TiSi2 in Fddd, substitutional silver impurity at the titanium site, rich limits set by the pure elements or spontaneous vacancies, ignoring other compounds by DFT (r2SCAN) (remark: not checked against measurements) → solution energy (Ti-rich, Ag from bulk Ag) 3.72 eV, solution energy (Si-rich, Ag from bulk Ag) 2.13 eV
amorphous SiO2 of ordinary density, built by bond switching, one Ne atom, at one cell's lowest site, centred 2.83 Å from the nearest atom of the undisturbed glass, closest contact Ne to O 2.85 Å by PBE0-D3(BJ) on r2SCAN+rVV10 geometries (remark: not checked against measurements; the glass is a bond-switching model) → solution energy (from the free gas, negative if bound) -0.07 eV
Si46N32C26H28 model of a-SiCN:H at 21 at% H, one H2O molecule, at one cell's lowest site, centred 1.9 Å from the nearest atom of the undisturbed glass, closest contact H to H 1.59 Å by r2SCAN+rVV10 (remark: not checked against measurements; the glass is a bond-switching model; for the intact gas, which may also react with the glass) → solution energy (from the free gas, negative if bound) -0.56 eV, zero-point correction to the solution energy 0.08 eV
interstitial Mo in amorphous TiB2, relaxed from the largest voids, mean over sites by DFT (r2SCAN) (remark: not checked against measurements; a learned potential made the glass; the glass settled further at some sites) → solution energy (against bulk Mo) -0.66 eV
TiO2 in non-crystalline form, one Ne atom, at one cell's lowest site, centred 2.39 Å from the nearest atom of the undisturbed glass, closest contact Ne to O 2.51 Å by r2SCAN on r2SCAN+rVV10 geometries (remark: not checked against measurements; a learned potential made the glass) → solution energy (from the free gas, negative if bound) 0.31 eV
TaN in P-6m2, F bound to the N vacancy, F next to 6 Ta and 8 N, including the vacancy's formation, F taken from HF with release of H2, removed N referred to the pure element by RPBE on rescaled r2SCAN geometries (remark: not checked against measurements) → solution energy (without zero-point energy) 5.40 eV, solution energy (with zero-point energy from r2SCAN) 5.35 eV
Mo in Im-3m, substitutional hafnium impurity by RPBE on r2SCAN geometries (remark: not checked against measurements) → solution energy (against bulk Hf) -0.32 eV
Si2N2O in non-crystalline form, one triplet O2 molecule, at one cell's lowest site, centred 2.58 Å from the nearest atom of the undisturbed glass, closest contact O to O 2.54 Å by r2SCAN on r2SCAN+rVV10 geometries (remark: not checked against measurements; a learned potential made the glass; the search can miss sites where the gas takes an electron or reacts) → solution energy (from the free gas, negative if bound) 0.29 eV